Calculations on monoclinic YbNi₂F₈ (ytterbium nickel fluoride) in C2 with r2SCAN+U yield a per-atom electron population of the occupied F(2p) states of 5.6 and a centre of gravity of the occupied F 2p states with respect to the top of the valence band of -3.09 eV.
Calculations on tetragonal ordered Sn₀.₈Ge₀.₂Se in I4 with r2SCAN+rVV10 yield a per-atom electron population of the occupied Sn(5s) states of 1.9, a centre of gravity of the occupied Sn 5s states with respect to the top of the valence band of -6.19 eV, a per-atom electron population of the occupied Sn(5p) states of 1.8, a per-atom electron population of the occupied Ge(4s) states of 1.9, a centre of gravity of the occupied Ge 4s states with respect to the top of the valence band of -7.43 eV and a per-atom electron population of the occupied Ge(4p) states of 1.9.